Task: estimate the r2SCAN+rVV10 result for an unsupported 6-cation-layer Hf₀.₅Zr₀.₅O₂ (001) slab cleaved from the monoclinic P21/c phase (layer-by-layer Hf/Zr alternation, 1 O-to-NH substitution(s) per surface in a 27 Å² cell) (remark: not checked against measurements; sensitive to the arrangement of H; the k-mesh can miss a band edge).
Answer: ionisation potential referenced to the higher of the two faces' vacuum levels 5.55 eV, ionisation energy I measured to the lower of the slab's two vacuum levels 5.42 eV, electron affinity referenced to the higher of the slab's two vacuum levels 2.52 eV, lower-vacuum-level-side electron affinity 2.39 eV and calculated bandgap (counting any surface states) 3.03 eV

Task: estimate the r2SCAN+rVV10 result for a free-standing (001) film of 8 cation layers cut from tetragonal (P42/nmc) ZrO2 (indexed on a 3.6 × 3.6 × 5.2 Å cell, bare) (remark: not checked against measurements; the k-mesh can miss a band edge).
Answer: energy from the valence band maximum to the vacuum level (average of both surfaces) 7.60 eV, depth of the conduction band minimum below the vacuum level, averaged over both faces 3.69 eV and calculated bandgap (counting any surface states) 3.91 eV